Simulation summary

When ordered Mg0.5Hg0.25Cd0.25S [No. 121] is calculated with DFT-HSE06, the computed direct band gap is 2.59 eV, the D_calc is 4.21 g/cm3 and the E_compound − E_competing phases is 14 meV per atom. We ran DFT-r2SCAN on CuAu-ordered GaSb0.5As0.5 (210) [No. 115] and found that its surface energy is 0.7 J m-2. We ran DFT-HSE06 on BaRh2Si9 [C2/c] and found that its total magnetic moment per atom is 0.0 Bohr magnetons per atom. When Ca2AuCd5 [No. 38] (non-spin-polarized) is calculated with DFT-r2SCAN, the computed E_gap is 0.0 eV. We ran DFT-r2SCAN on ordered CuGa0.5Al0.5TeS [No. 5] and found that its volume per atom is 23 A^3/atom. When BeHfTe [P4/nmm] is calculated with DFT-r2SCAN, the formation enthalpy is -0.1 eV atom⁻¹. When Y5BS4 [No. 87] is calculated with DFT-r2SCAN, the total magnetic moment per atom is 0.0 Bohr magnetons per atom. When Mn14FeGa [No. 65] is calculated with DFT-r2SCAN, the maximum local magnetic moment is 3.83 μB, the volume magnetization μ_0M is 0.40 T and the absolute spin polarisation at the Fermi level is 18 %. When ZnBeO2 [No. 122] is calculated with r2SCANh, the computed E_gap is 4.3 eV. We ran G0W0 from r2SCAN on Ag2AlBSe4 [No. 82] and found that its electron Fermi-surface complexity factor from one-shot GW is 1, its minimum eigenvalue of the G0W0 electron effective mass tensor is 0.16 m0, its maximum eigenvalue of the G0W0 electron effective mass tensor is 0.17 m0, its assured electron complexity factor (G0W0) is 1 and its assured electron density-of-states effective mass (G0W0) is 0.16 m0. When AuSb2 [No. 205] is calculated with Eliashberg theory (on r2SCAN's linear response, with PBEsol's spin-orbit correction), the λ_ep⟨(ħω)²⟩ in r²SCAN, including any correction for spin–orbit coupling is 48 meV² and the logarithmic average phonon frequency ω_log in r2SCAN, including any spin-orbit correction is 8.5 meV. We ran r2SCAN, from the Fermi surface on ZrRh2Au [No. 225] and found that its ⟨ħω_p⟩ is 4.20 eV.